DFT results

Calculations on monolayer WS2 on a polar monolayer of α-In2Se3 (√7×√7 on 2×2 cells, rotated by 19°, the polar layer strained to fit, the polar layer's dipole away from WS2, which lies on its sixfold side) with HSE06 on r²SCAN+rVV10 geometries (remark: not checked against measurements) yield a valence band maximum of WS2 relative to the vacuum level below the polar layer of -4.962 eV, a CB offset of WS2 measured from the polar layer's CB edge of 1.780 eV and a conduction-band minimum (CBM) energy of WS2, with the vacuum level below the polar layer set to zero of -2.643 eV.